Calculated properties

- α-Al2O3 (space group R-3c, No. 167), native Al interstitial, net spin 0 μB at charge +3 and 1 μB at charge +2: HISS (remark: one charge is never the lowest (negative U); this method missed its lab check) transition level above valence band (+3/+2) 7.70 eV, transition level below conduction band (+3/+2) 1.75 eV
- O4 Sn1 Zn2 (space group P4_122, No. 91), substitutional Na impurity at the Sn site: DD-RSH-CAM (remark: the host's gap may be too wide) transition level above valence band (-2/-3) 3.39 eV, transition level below conduction band (-2/-3) 1.39 eV
- HfZrO4 (space group Pc), Sc on Hf's site next to a vacancy of O, on the O site with 2 Hf + 1 Zr neighbours at a mean 2.11 Å, net spin 0 μB at charge +1 and 1 μB at charge 0: HSE06 transition level above valence band (+1/0) 4.09 eV, transition level below conduction band (+1/0) 1.53 eV
- β-Si3N4 (space group P6_3/m, No. 176), complex formed by a substitutional Ge impurity at the Si site and H at an interstitial site, net spin 0 μB at charge +1 and 1 μB at charge 0: HISS (remark: it has rearranged away from the named sites; one charge is never the lowest (negative U); this method missed its lab check) transition level above valence band (+1/0) 4.31 eV, transition level below conduction band (+1/0) 2.31 eV
- OH on Te's site in free-standing monolayer GaTe: rev-vdW-DF2 (remark: such values missed their lab check) transition level above valence band (+1/0) 0.75 eV, transition level below conduction band (+1/0) 0.71 eV, transition level relative to the vacuum level (+1/0) -4.75 eV, transition level above valence band (0/-1) 1.06 eV, transition level below conduction band (0/-1) 0.39 eV, transition level relative to the vacuum level (0/-1) -4.44 eV
- Ca1 F2 (space group Fm-3m, No. 225), substitutional Be impurity at the Ca site: HSE06 (remark: the host's gap may be too narrow) transition level above valence band (0/-2) 9.07 eV, transition level below conduction band (0/-2) 0.37 eV
- monoclinic HfO2 (space group P21/c), Ba on Hf's site next to F on O's site, on the O site with 3 Hf neighbours at a mean 2.08 Å, net spin 1 μB at charge -2 and 0 μB at charge -3: r²SCAN (remark: it has rearranged away from the named sites; one charge is never the lowest (negative U); one charge would lose its carrier to a band; this method missed its lab check) transition level above valence band (-2/-3) 4.70 eV, transition level below conduction band (-2/-3) -0.11 eV
- cubic Y2O3 (space group Ia-3), Hf on Y's site next to a vacancy of O, in its lowest form at each charge: DD-r²SCAN (remark: a doubtful electronic state; not checked against measurements) transition level above valence band (0/-1) 6.20 eV, pressure coefficient of the transition level's height above the valence band (0/-1) 28 meV/GPa, pressure coefficient of the transition level's depth below the conduction band (0/-1) 1 meV/GPa
- Si2CN4 (space group Aea2), Al on C's site: G0W0 from r²SCAN + r²SCAN relaxation energies (remark: the carriers may be the host's own; an unsure finite-size correction; a charge may not be stable; the host's gap may be too narrow; not converged with the cell's size; not checked against measurements) transition level above valence band (-1/-3) 5.25 eV
- ordered GeSe0.75S0.25 (space group P-1, No. 2), substitutional Si impurity at the S site, an ordered alloy: HSE06 (remark: a charge may not be stable) transition level above valence band (+2/0) 0.27 eV, transition level below conduction band (+2/0) 1.19 eV
- β-Ga2O3 (space group C2/m), Ca on Ga's site next to a vacancy of O, on the Ga site with 6 O neighbours at a mean 2.00 Å and the O site with 3 Ga neighbours at a mean 1.87 Å, net spin 1 μB at charge 0 and 0 μB at charge -1, in a metastable form at charge 0: r²SCAN (remark: one charge is never the lowest (negative U); this method missed its lab check) transition level above valence band (0/-1) 1.38 eV, transition level below conduction band (0/-1) 1.64 eV
- Al4Sb3As (space group P-43m), Re on Al's site, an ordered alloy: G0W0 from r²SCAN + r²SCAN+rVV10 relaxation energies (remark: spin-orbit coupling matters here, and is left out; less sure for a partly filled d or f shell; a charge may not be stable; not converged with the cell's size; not checked against measurements) transition level above valence band (0/-1) 1.49 eV
- quartz (SiO2) (space group P3_221, No. 154), complex formed by a Si vacancy defect and H at an interstitial site, net spin 1 μB at charge 0 and 0 μB at charge -1, in a metastable form at charge -1: r²SCAN (remark: this method missed its lab check) transition level above valence band (0/-1) 3.12 eV, transition level below conduction band (0/-1) 3.48 eV
- As1 Ga1, substitutional Sb impurity at the Ga site, net spin 0 μB at charge +2 and 1 μB at charge +1: HISS (remark: this method missed its lab check) transition level above valence band (+2/+1) 1.00 eV, transition level below conduction band (+2/+1) 0.72 eV
- orthorhombic Sb2Se3, B at an interstitial site: DD-RSH-CAM (remark: a lower state may be missing; this method missed its lab check) transition level above valence band (+3/+1) 0.51 eV, transition level below conduction band (+3/+1) 0.86 eV, transition level above valence band (+1/-1) 1.23 eV, transition level below conduction band (+1/-1) 0.15 eV
- Te1 Zn1, Te vacancy defect, in its lowest form at each charge: r²SCAN (remark: not checked against measurements) transition level above valence band (+2/0) 0.77 eV, pressure coefficient of the transition level's height above the valence band (+2/0) -140 meV/GPa, pressure coefficient of the transition level's depth below the conduction band (+2/0) 241 meV/GPa
- monoclinic ZrO2 (space group P21/c), Se on O's site, on the O site with 3 Zr neighbours at a mean 2.09 Å, net spin 0 μB at charge +4 and 1 μB at charge +3, in a metastable form at charge +4: HSE06 (remark: it has rearranged away from the named sites; one charge is never the lowest (negative U)) transition level above valence band (+4/+3) 2.14 eV, transition level below conduction band (+4/+3) 3.15 eV
- ceria (CeO2), substitutional B impurity at the Ce site: r²SCAN with HSE06 band edges (remark: r2SCAN misplaces the host's 4f levels; the host's gap may be too narrow; the carriers probably lie mostly on the host's atoms; this method missed its lab check) transition level above valence band (+3/+1) 1.43 eV, transition level below conduction band (+3/+1) 2.20 eV, transition level above valence band (+1/-1) 1.47 eV, transition level below conduction band (+1/-1) 2.16 eV
- cubic BAs (space group F-43m, No. 216), substitutional Bi impurity at the B site, net spin 0 μB at charge +2 and 1 μB at charge +1: HSE06 transition level above valence band (+2/+1) 0.63 eV, transition level below conduction band (+2/+1) 1.19 eV
- bromellite (BeO), substitutional Au impurity at the Be site: DD-RSH-CAM (remark: spin-orbit coupling matters here, and is left out; less sure for a partly filled d or f shell; the host's gap may be too wide; this method missed its lab check) transition level above valence band (-1/-3) 9.51 eV, transition level below conduction band (-1/-3) 2.15 eV
- 4H-SiC, complex formed by a substitutional B impurity at the Si site and a substitutional Be impurity at the Si site, in its lowest form at each charge: HSE06 (remark: the pair may not be bound; not checked against measurements) transition level above valence band (-1/-2) 1.27 eV, pressure coefficient of the transition level's height above the valence band (-1/-2) -1 meV/GPa, pressure coefficient of the transition level's depth below the conduction band (-1/-2) 4 meV/GPa
- rutile SnO2 (space group P4_2/mnm, No. 136), substitutional Au impurity at the Sn site, net spin 1 μB at charge 0 and 2 μB at charge -1: r²SCAN (remark: the spin is unsure; one charge would lose its carrier to a band; this method missed its lab check) transition level above valence band (0/-1) 1.83 eV, transition level below conduction band (0/-1) -0.05 eV
- Aurivillius-phase SrBi2Ta2O9 (space group Cmc2_1, No. 36), Pd at an interstitial site: r²SCAN with HSE06 band edges (remark: a lower state may be missing; less sure for a partly filled d or f shell; a charge may not be stable; the host's gap is unsure) transition level above valence band (+1/0) 2.61 eV, transition level below conduction band (+1/0) 1.15 eV
- anatase TiO2, substitutional vanadium impurity at the Ti site, net spin 1 μB at charge 0 and 2 μB at charge -1: DD-r²SCAN transition level above valence band (0/-1) 3.02 eV, transition level below conduction band (0/-1) 0.95 eV
- ordered In0.5Al0.5P (space group P-4m2, No. 115), substitutional Zr impurity at the Al site: HSE06 (remark: less sure for a partly filled d or f shell; this method missed its lab check) transition level above valence band (+1/0) 1.47 eV, transition level below conduction band (+1/0) 0.80 eV, transition level above valence band (0/-1) 2.13 eV, transition level below conduction band (0/-1) 0.14 eV
- hexagonal La2O3 (space group P-3m1, No. 164), substitutional Sb impurity at the La site, net spin 0 μB at charge +2 and 1 μB at charge +1, in a metastable form at charge +2: r²SCAN (remark: one charge is never the lowest (negative U); this method missed its lab check) transition level above valence band (+2/+1) 1.06 eV, transition level below conduction band (+2/+1) 3.17 eV
- Si, complex formed by substitutional Au and substitutional Sn, net spin 1 μB at charge 0 and 0 μB at charge -1: r²SCAN (remark: this method missed its lab check) transition level above valence band (0/-1) 0.58 eV, transition level below conduction band (0/-1) 0.19 eV
- ordered Ga0.25Al0.75P (space group P-43m, No. 215), substitutional Rh impurity at the Al site, an ordered alloy: DD-RSH-CAM (remark: less sure for a partly filled d or f shell; a charge may not be stable) transition level above valence band (+2/+1) 0.23 eV, transition level below conduction band (+2/+1) 2.23 eV, transition level above valence band (-1/-2) 2.43 eV, transition level below conduction band (-1/-2) 0.03 eV
- 2H-MoTe2 (space group P63/mmc), interstitial Ti: G0W0 from r²SCAN + r²SCAN+rVV10 relaxation energies (remark: a lower state may be missing; less sure for a partly filled d or f shell; a charge may not be stable; not converged with the cell's size; not checked against measurements) transition level above valence band (0/-1) 0.92 eV, transition level above valence band (-1/-2) 1.08 eV
- C (space group Fd-3m, No. 227), substitutional N, net spin 0 μB at charge +1 and 1 μB at charge 0: HISS (remark: this method missed its lab check) transition level above valence band (+1/0) 3.75 eV, transition level below conduction band (+1/0) 2.27 eV [experiment: C (diamond, Fd-3m): defect level below the conduction band = 1.7 eV (for N, donor), defect level below the conduction band = 1.7 eV (for N, deep donor)]
- Cd1 Te1, substitutional Pd impurity at the Cd site, net spin 3 μB at charge +1 and 2 μB at charge 0: r²SCAN (remark: this method missed its lab check) transition level above valence band (+1/0) 0.12 eV, transition level below conduction band (+1/0) 1.06 eV
- single interstitial Sb atom in a-AlN, mean over cells' lowest sites: PBEsol on r²SCAN geometries (remark: not checked against measurements; a learned potential made the glass; inside a band) transition level above valence band (+3/+2) -0.07 eV